GGA-PBEsol gives ZnAg2Cl4 (space group I-4, No. 82) a bulk elastic modulus of 13 GPa. rVV10 gives ReSnS4 (space group Cm, No. 8) a bulk elastic modulus of 49 GPa. GGA-PBEsol predicts that AlAu6Pd2 (space group C2/m, No. 12) has a bulk elastic modulus of 174 GPa. GGA-PBEsol predicts that AlCr4 (space group I4/m, No. 87) has a bulk elastic modulus of 236 GPa. PET-OMat-S+D3(BJ) (machine-learned potential) gives ordered PtI0.75Br2.25 (space group P1, No. 1) a bulk elastic modulus of 24 GPa. GGA-PBEsol gives PdBaGe2 (space group R-3m, No. 166) a bulk elastic modulus of 69 GPa. GGA-PBEsol predicts that Sc5BiSe4 (space group Immm) has a bulk elastic modulus of 83 GPa. PET-OMat-S (machine-learned potential) gives FeHfScMg (space group P4mm, No. 99) a bulk elastic modulus of 61 GPa. EAM (force field) gives Ni5Ta (space group P2/m, No. 10) a bulk elastic modulus of 204 GPa. BEEF-vdW gives Zn2AuMg3 (space group P4/mmm, No. 123) a bulk elastic modulus of 54 GPa. rVV10 gives Ga5AlTe6 (space group Cm, No. 8) (remark: doubtful: it relaxed to a cell whose proportions differ from the given one's by over 8%) a bulk elastic modulus of 26 GPa. PET-MAD-S 1.6 (machine-learned potential) gives Y5LaSb6 (space group C2/m, No. 12) a bulk elastic modulus of 56 GPa.